Compound  Space group  Case  Functional  Remark  Result
Ti2ZnN  P6_3/mmc, #194  -  r2SCAN  -  average phonon frequency of the Ti atoms 275 cm^-1; average phonon frequency of the Zn atoms 122 cm^-1; average phonon frequency of the N atoms 553 cm^-1
La3Sb5O12  I-43m  -  r2SCAN  without LO-TO splitting  ω_max(Γ) 677 cm^-1
Hf3Ir5B2  P4/mbm, #127  p-type transport  HSE06 + SOC  -  thermoelectric power at 300 K and a carrier density of 1e+18 cm⁻³ 0 μV/K; thermoelectric power at 300 K and a carrier density of 1e+19 cm⁻³ 0 μV/K; thermoelectric power at 300 K and a carrier density of 1e+20 cm⁻³ 0 μV/K; thermoelectric power at 300 K and a carrier density of 1e+21 cm⁻³ -1 μV/K
orthorhombic inverse perovskite Sr3SiO  -  Si(2p) photoemission peak, reference: silicon, in space group 227  r2SCAN  -  EB measured from E_VBM 97.66 eV; shift in binding energy -1.13 eV; initial-state CLS -0.87 eV; core-level shift due to final-state effects -0.26 eV
anti-CdI2-type Ag2F  -  -  r2SCAN  -  temperature coefficient of resistance (TCR) at 300 K 0.36 % per K; electrical resistivity at 77 K 2.8 μΩ·cm; 8 nm wire resistivity at 300 K along the best of three axes 27 μΩ·cm; current-weighted electron mean free path at 300 K 16 nm; Drude scattering time τ at 300 K 14 fs; electronic thermal conductivity from the Wiedemann–Franz law at 300 K 48 W/(m·K)
BaPt  P6_3/mmc, #194  -  r2SCAN  -  dω/dP of the highest-frequency phonon 5.6 cm-1/GPa; Grüneisen constant of the highest-frequency vibration 2.10; minimum mode Grüneisen parameter γ_min (ω ≥ 50 cm-1) 0.9; B0 53 GPa
Al3O3N  Pnma, #62  at T = 600 K  r2SCAN  -  lattice thermal conductivity (kL) 17 W/(m·K); kL (no isotope scattering) 17 W/(m·K); lattice thermal conductivity at a grain size of 100 nm 12 W/(m·K); thermal diffusivity due to phonons 4.3 mm²/s; ρc_v 4.01 MJ/(m³ K); specific-heat-weighted anharmonic phonon linewidth in percent of frequency 1.6
MgZnO2  P3m1  -  r2SCAN  -  maximum phonon frequency 738 cm^-1; highest Γ-point LO phonon wavenumber 737 cm^-1; average phonon frequency 345 cm^-1; Debye temperature from the mean phonon frequency 662 K; width of the largest phonon bandgap 0 cm^-1; energy of zero-point lattice vibrations 64.2 meV atom⁻¹